(10-10) rhombohedral Pd<sub>2</sub>NiAu surface (space group R-3m), t<sub>film</sub> = 5.6 Å
functional: DFT (r2SCAN)
γ<sub>surf</sub>: 1.56 J/m²

(010) monoclinic Sc<sub>2</sub>S<sub>3</sub> surface (space group C2/c), t<sub>film</sub> = 5.4 Å
functional: N12
remark: doubtful: it includes the strain energy of another functional's geometry
γ<sub>surf</sub>: 0.42 J/m²

Ca5Ag4Zn (space group P4/mmm), (110) surface, 5.2 Å film
functional: MACE-MPA-0 (machine-learned potential)
γ<sub>surf</sub>: 0.51 J/m²

(100) tetragonal HfNb<sub>2</sub>VC<sub>4</sub> surface (space group I4/mmm), t<sub>film</sub> = 8.9 Å
functional: DFT-PBEsol
γ<sub>surf</sub>: 1.56 J/m²

(001) D011 NiAl<sub>3</sub> surface, t<sub>film</sub> = 12.0 Å
functional: DFT-PBEsol
γ<sub>surf</sub>: 1.50 J/m²

(010) orthorhombic LaScC surface (space group Pmmn), t<sub>film</sub> = 9.2 Å
functional: hybrid DFT (HSE06)
remark: doubtful: it includes the strain energy of another functional's geometry
γ<sub>surf</sub>: 0.91 J/m²

KCN (space group Pmmn), (001) surface, 5.3 Å film
functional: DFT-PBEsol
γ<sub>surf</sub>: 0.29 J/m²

(110) orthorhombic PbSn<sub>2</sub>S<sub>2</sub>Se surface (space group Cmc2<sub>1</sub>), t<sub>film</sub> = 11.3 Å
functional: DFT (r2SCAN)
remark: doubtful: the cell's symmetry or starting geometry may have kept it from a lower structure
γ<sub>surf</sub>: 0.07 J/m²

CsAsF4 (space group C2), (100) surface, 19.0 Å film
functional: DFT-PBEsol
γ<sub>surf</sub>: 0.08 J/m²

(100) tetragonal CaScSe<sub>2</sub> surface (space group P4/nmm), t<sub>film</sub> = 9.9 Å
functional: vdW-DF-cx
remark: doubtful: it includes the strain energy of another functional's geometry
γ<sub>surf</sub>: 1.03 J/m²

(11-20) rhombohedral CsLiTlBi surface (space group R3m), t<sub>film</sub> = 7.3 Å
functional: HSE12
remark: doubtful: it includes the strain energy of another functional's geometry
γ<sub>surf</sub>: 0.28 J/m²

ScSH (space group P-6m2), (11-20) surface, 5.2 Å film
functional: hybrid DFT (HSE06)
γ<sub>surf</sub>: 1.32 J/m²

(010) monoclinic Ca<sub>2</sub>HfPbO<sub>6</sub> surface (space group P2<sub>1</sub>/c), t<sub>film</sub> = 11.6 Å
functional: hybrid DFT (HSE06)
γ<sub>surf</sub>: 1.20 J/m²

(110) cubic TiNi<sub>2</sub>Al surface (space group Fm-3m), t<sub>film</sub> = 8.2 Å
functional: MEAM (force field)
γ<sub>surf</sub>: 2.00 J/m²

(110) orthorhombic In<sub>2</sub>SeS surface (space group Pmn2<sub>1</sub>), t<sub>film</sub> = 3.8 Å
functional: DFT (r2SCAN)
γ<sub>surf</sub>: 0.25 J/m²

(110) cubic Rb<sub>2</sub>SiF<sub>6</sub> surface (space group Fm-3m), t<sub>film</sub> = 11.9 Å
functional: CHGNet 0.3.0 (machine-learned potential)
γ<sub>surf</sub>: 0.16 J/m²

(11-20) trigonal In<sub>2</sub>Ga<sub>2</sub>N<sub>3</sub>As surface (space group P3m1), t<sub>film</sub> = 3.5 Å
functional: DFT (r2SCAN)
γ<sub>surf</sub>: 0.66 J/m²

(10-11) AlB2-type CrB<sub>2</sub> surface, t<sub>film</sub> = 7.7 Å
functional: PET-OMat-S (machine-learned potential)
γ<sub>surf</sub>: 1.40 J/m²

(110) tetragonal Co<sub>2</sub>Pt<sub>3</sub> surface (space group I4/mmm), t<sub>film</sub> = 5.7 Å
functional: hybrid DFT (HSE06)
remark: doubtful: it includes the strain energy of another functional's geometry
γ<sub>surf</sub>: 1.96 J/m²

(100) orthorhombic Cs<sub>2</sub>SnBrI<sub>3</sub> surface (space group Immm), t<sub>film</sub> = 14.4 Å
functional: AM05
remark: doubtful: it includes the strain energy of another functional's geometry
γ<sub>surf</sub>: 0.08 J/m²

FrCdP (space group P4/nmm), (100) surface, 20.2 Å film
functional: mBEEF
remark: doubtful: it includes the strain energy of another functional's geometry
γ<sub>surf</sub>: 0.34 J/m²

(100) tetragonal CaZrIr<sub>2</sub>Al surface (space group I-4m2), t<sub>film</sub> = 8.4 Å
functional: DFT-PBEsol
γ<sub>surf</sub>: 1.51 J/m²

(110) cubic Mn<sub>2</sub>FeGa surface (space group Fm-3m), t<sub>film</sub> = 6.1 Å
functional: DFT (LDA)
remark: doubtful: it includes the strain energy of another functional's geometry
γ<sub>surf</sub>: 2.39 J/m²

(11-20) rhombohedral Zn<sub>5</sub>S<sub>2</sub>SeTe<sub>2</sub> surface (space group R3m), t<sub>film</sub> = 6.0 Å
functional: hybrid DFT (HSE06)
γ<sub>surf</sub>: 0.28 J/m²